Q: What does r²SCAN+rVV10 give for monoclinic C8H10CdClN5O2S2 [No. 4]?
A: The Vzz at the Cd nucleus is 7.66 ×10²¹ V/m², the Cd quadrupolar asymmetry parameter ηQ is 0.97, the Vzz at the Cl nucleus is 5.44 ×10²¹ V/m², the Cl quadrupolar asymmetry parameter ηQ is 0.60, the abs(CQ) for Cl is 10.7 MHz and the highest Cl NQR frequency is 5.68 MHz.

Task: estimate the r²SCAN shifted to the HSE06 gap result for orthorhombic BaSrPdO3 [No. 44].
Answer: static refractive index n(0) 2.19, high-frequency dielectric constant 4.80, real part of the complex refractive index at 589 nm 2.31, optical anisotropy Δn in the long-wavelength limit 0.238, refractive-index anisotropy at 589 nm 0.343 and photon energy at which the direct absorption coefficient reaches 1 μm⁻¹ 2.67 eV

Q: What does r²SCAN+rVV10 give for orthorhombic Rb2Ag2SnTe4 [No. 42]?
A: The formation energy from the elements is -0.61 eV atom⁻¹.

Task: estimate the r²SCAN+rVV10 result for monoclinic TlLuGeSe3 [No. 11].
Answer: computed smallest direct gap including spin–orbit coupling (SOC) 1.33 eV

Q: What does r²SCAN+U give for rhombohedral Na3CeBr6 [No. 146]?
A: The on-site magnetic moment m_Ce is 1.01 Bohr magnetons.

Task: estimate the r2SCAN result for monoclinic CrAu5 [No. 12].
Answer: N_3d(EF) of Cr in states/(eV·Cr atom) 0.42 and N_5d(EF) of Au in states/(eV·Au atom) 0.071

Q: What does r2SCAN give for CsCl-type YbIn?
A: The bare plasma frequency ωpl is 4.70 eV, the rms electron group velocity at EF is 5.56 ×10⁵ m/s and the resistivity–mean free path product (ρλ) is 12.9 ×10⁻¹⁶ Ω m².

Q: What does r2SCAN give for tetragonal Y2MgZn2 [No. 127]?
A: The average Bader volume of Y is 18.4 Å^3, the average Bader volume of Mg is 14.0 Å^3 and the average Bader volume of Zn is 32.8 Å^3.

Task: estimate the HSE06 result for rhombohedral Ba2HgO3 [No. 166].
Answer: computed minimum direct band gap 3.52 eV, computed band gap with SOC 3.44 eV and computed smallest direct gap including spin–orbit coupling (SOC) 3.44 eV

Q: What does r2SCAN give for orthorhombic ScIn2S4 [No. 74]?
A: The shear modulus is 17.1 GPa, the Young modulus is 47.1 GPa, the Poisson ratio is 0.38, the density is 4.09 g/cm^3, the bulk modulus of elasticity is 62.5 GPa and the elastic anisotropy index Aᵁ is 0.53.

Q: What does r²SCAN+U give for triclinic Ag3FeF8 [No. 1]?
A: The computed band gap Eg is 0.12 eV.

Task: estimate the r²SCAN+rVV10 result for monoclinic Tl3LaBr6 [No. 14].
Answer: mean atomic volume 36.0 Å3/atom

Q: What does r2SCAN give for tetragonal Hf3CuZn2 [No. 123]?
A: The product of resistivity and electron mean free path along the least favourable axis is 16.5 ×10⁻¹⁶ Ω m² and the spin polarisation of the current is -9 %.

Q: What does r2SCAN give for CaNi2Rh3 [P6/mmm]?
A: The imaginary part of the interband dielectric function at 0.5 eV is 96, the imaginary part of the interband dielectric function at 0.75 eV is 71, the imaginary part of the interband dielectric function at 1 eV is 56, the imaginary part of the interband dielectric function at 1.25 eV is 42, the imaginary part of the interband dielectric function at 1.5 eV is 33 and the imaginary part of the interband dielectric function at 2 eV is 24.

Q: What does r²SCAN+SOC give for triclinic C11H9BrN2O2 [No. 2]?
A: The r2SCAN band gap with spin-orbit coupling is 3.14 eV.

Task: estimate the r2SCAN result for orthorhombic Mg2IrP [No. 38].
Answer: electronic density of states N(EF) with SO coupling 0.38 per eV per atom and cohesive energy including spin-orbit coupling 3.84 eV atom⁻¹

Task: estimate the r2SCAN result for rhombohedral LaCuAu4Al2 [No. 166].
Answer: bulk modulus K 110 GPa

Q: What does r2SCAN give for YHfAl4 [F-43m]?
A: The Vzz at the Y nucleus is 0.00 ×10²¹ V/m², the Vzz at the Hf nucleus is 0.00 ×10²¹ V/m², the Vzz at the Al nucleus is 0.77 ×10²¹ V/m², the Al quadrupolar asymmetry parameter ηQ is 0.00, the abs(CQ) for Al is 2.72 MHz and the highest Al NQR frequency is 0.816 MHz.

Q: What does r2SCAN give for rhombohedral Pd3Pt5 [No. 166]?
A: The bulk modulus K is 235 GPa.

Q: What does r²SCAN shifted to the HSE06 gap give for Ca(AsF6)F [P-1]?
A: The photon energy at which the direct absorption coefficient reaches 1 μm⁻¹ is 7.64 eV, the computed E_onset − Eg is 0.25 eV, the photon energy at which the direct absorption coefficient reaches 10 μm⁻¹ is 8.85 eV, the direct optical absorption coefficient α at λ = 589 nm is 0.00 per μm and the limiting efficiency of a 0.5-micrometre-thick solar cell based on the direct absorption spectrum is 0.0 %.

Task: estimate the r2SCAN result for cubic LaYRuCu [No. 216].
Answer: lanthanum 5d occupation number per atom 2.4, occupied La 5d band centre relative to EF -2.29 eV, lanthanum 4f occupation number per atom 0.2, occupied La 4f band centre relative to EF -1.67 eV, yttrium 4d occupation number per atom 2.0 and occupied Y 4d band centre relative to EF -2.09 eV

Q: What does r²SCAN+U give for orthorhombic V3O2F5 [No. 71]?
A: The mean atomic volume is 15.7 Å3/atom.

Q: What does r2SCAN give for SrCa(CO3)2 [Pmc21]?
A: The elastic stiffness C11 is 139 GPa, the elastic stiffness C12 is 26.7 GPa, the elastic stiffness C13 is 66.4 GPa, the elastic stiffness C22 is 154 GPa, the elastic stiffness C23 is 53.1 GPa and the elastic stiffness C33 is 104 GPa.

Task: estimate the r2SCAN result for rhombohedral CaLa3Pd8 [No. 160].
Answer: imaginary part of the interband dielectric function at 0.5 eV 47, imaginary part of the interband dielectric function at 0.75 eV 46, imaginary part of the interband dielectric function at 1 eV 46, imaginary part of the interband dielectric function at 1.25 eV 32, imaginary part of the interband dielectric function at 1.5 eV 24 and imaginary part of the interband dielectric function at 2 eV 18

Q: What does r2SCAN give for LaIn2Al [P4/mmm]?
A: The width of the photon-energy range with hyperbolic dispersion is 0.00 eV and the absorptive part ε2 of the interband dielectric function averaged from 800 to 2500 nm is 33.

Q: What does r2SCAN give for RbK3Cd2H8 [P-3m1]?
A: The hydrogen 1s occupation number per atom is 1.6 and the H 1s-band center vs. VBM (occupied states) is -1.15 eV.

Q: What does r2SCAN give for Ti2CrSi6 [C222]?
A: The ħω_p (intraband, unscreened) is 3.34 eV, the smallest principal Drude plasma energy ħω_p is 3.16 eV, the lowest plasmon frequency is 20.09 eV, the solar absorptance of an opaque sample is 50 %, the daylight transmission at 10 nm thickness is 20 % and the width of the photon-energy range with hyperbolic dispersion is 0.00 eV.

Q: What does r2SCAN give for Ti3MnCo2 [P4/mmm]?
A: The mean net atomic charge of Ti from Bader analysis is 1.27 e, the mean net atomic charge of Mn from Bader analysis is -1.24 e and the mean net atomic charge of Co from Bader analysis is -1.28 e.

Q: What does r2SCAN give for orthorhombic ScGe3 [No. 63]?
A: The dNN(Ge–Ge) is 2.50 Å and the closest Sc–Ge contact distance is 2.84 Å.

Q: What does r2SCAN give for orthorhombic LaRu2Al5 [No. 71]?
A: The mean atomic volume is 18.2 Å3/atom.

Q: What does r2SCAN give for Mg3Sn4 [R-3m]?
A: The real part of the relative permittivity at 633 nm is -21 and the imaginary part of the dielectric constant at a wavelength of 633 nm is 4.9.

Task: estimate the r2SCAN result for tetragonal Y2ZnGa8 [No. 123].
Answer: closest Zn–Ga contact distance 2.58 Å, dNN(Ga–Ga) 2.73 Å and closest Y–Ga contact distance 2.98 Å